| formula | symmetry | system | method | remark | result |
|---|---|---|---|---|---|
| orthorhombic GeSe | - | - | rev-vdW-DF2 | - | hole mass (harmonic mean over directions) 0.358 m_e |
| KLiMoO4 | Cm | - | MACE-MPA-0 (machine-learned potential) | - | lowest optical phonon at the zone centre (negative if imaginary) -84.26 cm⁻¹ |
| PbTaSbO6 | F-43m | - | HSE06@PBE | - | calculated band gap 4.74 eV |
| LiNbO3 | C2/m | +1.6% axial strain in the [100] direction | PBE | doubtful | electron effective mass 2.42 m_e |